Compound; Space group; Method; Result
MgZn2Te3; Cc; the study of doping limits (r2SCAN+rVV10, against HSE06's band edges); "CBM energy minus n-type Fermi-level pinning energy 0.499 eV; EF − EV at the p-type doping limit -0.22 eV"
defect chalcopyrite Al2HgSe4; -; the study of doping limits (r2SCAN+rVV10, against HSE06's band edges); "CBM energy minus n-type Fermi-level pinning energy 0.20 eV; EF − EV at the p-type doping limit 0.75 eV; higher of the two doping limits, each measured into the gap from its band edge 0.75 eV"